Simulation summary

r²SCAN gives substitutional Ru (Ru_Nb) in Nb (niobium) in Im-3m (substituted fraction x = 1/32) a lattice parameter a of 3.294 Å, a mean dopant-site bond length (CN = 8) of 2.794 Å and a lattice volume change on a per-atom basis of -0.900 %.
r2SCAN+rVV10 gives a neutral Co antisite on the Ag site (Co_Ag) in Co2AgAl2 in R3m (35-site supercell) an average DOS within approximately ±0.4 eV of the Fermi level of 0.516 states/eV per atom, a spin polarisation of the electronic states near the Fermi level of -34.93 %, a cell spin magnetic moment of 22.58 μB and a highest spin magnetic moment among all atomic sites of 1.887 μB.
PBEsol predicts that the (100) surface of Ca3Mg2Ga in Cmmm (8.0 Å film) has an average DOS within approximately ±0.2 eV of the Fermi level of 0.895 states/eV per atom.
PBEsol gives Mg3HfTi2N6(010) surface in C2/m (t_film = 13.8 Å) an ionization energy of 4.44 eV.